DFT results

When tetragonal FeCo2Ir2ZnGa2 (#115) is calculated with r2SCAN meta-GGA, the total magnetic moment per atom is 0.68 μB/atom.
When trigonal LaIrCoO6 (#149) (at 2 gigapascals) is calculated with DFT (PBEsol), the total magnetic moment per atom is 0.29 μB/atom.
When Cr2Co3 (I4/mmm) is calculated with MS-PBEl (remark: doubtful), the total magnetic moment per atom is 0.50 μB/atom.
When CoPt4 (I4/mmm) is calculated with r²SCAN+SOC, the total magnetic moment per atom is 0.60 μB/atom.